{"formula": "zincblende aluminum phosphide", "case": "neutral Al_P, supercell size: 54 atoms, chemical potential limit: P-rich", "xc": "DFT (LDA)", "remark": "doubtful: it includes the strain energy of another functional's geometry", "formation energy [eV]": 5.36}